DFT results

Compound  Case  Functional  Remark  Result
amorphous HfO2 with 6.7 OH per nm²  reaction [I]* + HfCp(NMe2)3 → NMe2* + [I]Hf(C5H5)(NMe2)2 (HfCp(NMe2)3 = (cyclopentadienyl)tris(dimethylamido)hafnium) at a full inhibitor layer of iodoethane (bound by EtI → C2H5* + I*; 1.7 per nm²), 1.19 nm² cell  rev-vdW-DF2//r2SCAN+rVV10  not checked against measurements; from a constrained structure, not a true saddle; one patch of a glass that a learned potential made  transition-state level, with the zero of energy at the separated reactants 0.35 eV; Ea from the adsorbed state 1.28 eV
a-Al2O3 with a surface OH coverage of 7.2 per nm²  reaction O-H* + MoO2Br2 → O-MoO2Br* + HBr at a full inhibitor layer of acetylacetone (enol) (bound by Hacac + OH* → C5H7O2* + H2O; 3.6 per nm²), less one molecule per cell,, 1.11 nm² periodic slab model  optB88-vdW//r2SCAN+rVV10  not checked against measurements; an unconfirmed saddle; one patch of a glass that a learned potential made; the slab has a lower form  transition-state level, with the zero of energy at the separated reactants -0.58 eV; Ea from the adsorbed state 0.49 eV; transition-state destabilization by the inhibitor (positive if raised), inhibited minus uninhibited surface at their respective best sites 0.37 eV
clean (0001) surface of ruthenium  reaction C4H9S* + NH3 → BuSH + NH2* at a full inhibitor layer of butanethiol (bound by BuSH → C4H9S* + ½ H2; 5.7 per nm²), 1.57 nm² periodic slab model  RPBE//r2SCAN+rVV10  r2SCAN+rVV10 missed its lab check on layers' densities and losses; a higher saddle may lie on the way  transition-state level, with the zero of energy at the separated reactants 2.36 eV
clean (111) surface of copper  reaction Ru(EtCp)2 → C14H17Ru* + H* (by C-H scission; Ru(EtCp)2 = bis(ethylcyclopentadienyl)ruthenium) at a full inhibitor layer of butanethiol (bound by BuSH → C4H9S* + ½ H2; 6.1 per nm²), 1.48 nm² periodic slab model  rev-vdW-DF2//r2SCAN+rVV10  not checked against measurements; a surface atom is drawn up, over an unknown barrier; from a constrained structure, not a true saddle  transition-state level, with the zero of energy at the separated reactants 3.00 eV; Ea from the adsorbed state 3.43 eV; transition-state destabilization by the inhibitor (positive if raised), inhibited minus uninhibited surface at their respective best sites 2.66 eV
amorphous SiO2 with 4.1 OH per nm²  reaction RuCpEt(CO)2 → Ru(C5H5)Et(CO)* + CO (RuCpEt(CO)2 = dicarbonyl(cyclopentadienyl)(ethyl)ruthenium) at a full inhibitor layer of (dimethylamino)trimethylsilane (bound by SiMe3(NMe2) + H* → SiC3H9* + C2H7N; 2.8 per nm²), 1.45 nm² cell  HSE06-D3(BJ)//r2SCAN+rVV10  not checked against measurements; from a constrained structure, not a true saddle; one patch of a glass that a learned potential made; the slab has a lower form  transition-state level, with the zero of energy at the separated reactants 4.23 eV; Ea from the adsorbed state 4.85 eV; transition-state destabilization by the inhibitor (positive if raised), inhibited minus uninhibited surface at their respective best sites 2.93 eV
clean (110) surface of tungsten  reaction Hf(OiPr)4 → Hf(OiPr)3* + OiPr* (Hf(OiPr)4 = tetraisopropoxohafnium) at a full inhibitor layer of acetylacetone (enol) (bound by Hacac → C5H7O2* + ½ H2; 2.7 per nm²), less one molecule per cell,, 1.48 nm² periodic slab model  rev-vdW-DF2//r2SCAN+rVV10  not checked against measurements; a higher saddle may lie on the way; from a constrained structure, not a true saddle  transition-state level, with the zero of energy at the separated reactants -0.77 eV; Ea from the adsorbed state 0.17 eV; transition-state destabilization by the inhibitor (positive if raised), inhibited minus uninhibited surface at their respective best sites 2.13 eV
bare TiN(100)  reaction MoOCl4 → MoOCl3* + Cl* at a full inhibitor layer of aniline (bound by aniline → C6H6N* + ½ H2; 4.5 per nm²), 1.78 nm² cell  rev-vdW-DF2//r2SCAN+rVV10  not checked against measurements; an unconfirmed saddle; the top may be a constrained point on the way into the layer  transition-state level, with the zero of energy at the separated reactants 0.06 eV; transition-state destabilization by the inhibitor (positive if raised), inhibited minus uninhibited surface at their respective best sites 4.52 eV
wurtzite CoO(0001) with 5.7 bridging OH per nm² (a model of cobalt's native oxide)  reaction Mo(NMe2)4 → Mo(NMe2)3* + NMe2* (with further changes of bonds; Mo(NMe2)4 = tetrakis(dimethylamido)molybdenum), 1.40 nm² cell  optB88-vdW//r2SCAN+rVV10  r2SCAN+rVV10 missed its lab check on barriers; this method nearly closes the oxide's gap  transition-state level, with the zero of energy at the separated reactants -1.81 eV
clean (110) surface of molybdenum  reaction Mo(CO)6 → Mo(CO)6* (between the inhibitors) at a full inhibitor layer of C6H6 (bound by C6H6 → C6H5* + ½ H2; 2.6 per nm²), 1.54 nm² periodic slab model  rev-vdW-DF2//r2SCAN+rVV10  not checked against measurements; the inhibitors move aside, over an unknown barrier; the top may be a constrained point on the way into the layer  transition-state level, with the zero of energy at the separated reactants 0.43 eV; Ea from the adsorbed state 0.87 eV
Si3N4 (amorphous, 4.3 F and 4.3 NH per nm² of surface)  reaction N-H* + HfCp(NMe2)3 → N-Hf(C5H5)(NMe2)2* + HNMe2 (HfCp(NMe2)3 = (cyclopentadienyl)tris(dimethylamido)hafnium), 1.16 nm² periodic slab model  rev-vdW-DF2//r2SCAN+rVV10  r2SCAN+rVV10 missed its lab check on barriers; crowded by its periodic images; its edge-sharing tetrahedra may be unusually reactive; one patch of a glass that a learned potential made; other bonds change too; the slab has a lower form  transition-state level, with the zero of energy at the separated reactants -0.27 eV
non-crystalline ZrO2  reaction Zr-O + H2O → Zr-OH + H-O of one molecule with one Zr-O bond, bond selected as typical, Zr–O distance 2.02 Å, first shell of 7 O for the attacked Zr and 3 Zr for the leaving O, Zr–O–Zr angles involving the bond 107°, 145°  PBE0-D3(BJ) on r2SCAN+rVV10 geometries  barely checked against measurements; a learned potential made the glass; other bonds change too; probably about 0.2 eV too low, to judge by coupled cluster on molecules; the search is unsure in glasses with a metal; the attacked bond doesn't fully break  relative TS energy ΔETS (w.r.t. the gas-phase reactant and guest-free glass) 1.27 eV
a-SiC:H with 42 at.% H (modeled as Si40C44H60)  reaction Si-Si + H2O → Si-OH + H-Si of one molecule with one Si-Si bond, one bond selected for low TS energy, r = 2.4 Å, CN(attacked Si) = 3 C + 1 Si, CN(leaving Si) = 3 C + 1 Si, angles to the bond at the leaving atom 96°, 101° and 118°  r2SCAN+rVV10  barely checked against measurements; the glass is a bond-switching model; other bonds change too; probably about 0.2 eV too low, to judge by coupled cluster on molecules  relative TS energy ΔETS (w.r.t. the gas-phase reactant and guest-free glass) 1.27 eV; transition-state energy above the molecule's lowest state beside the bond 1.70 eV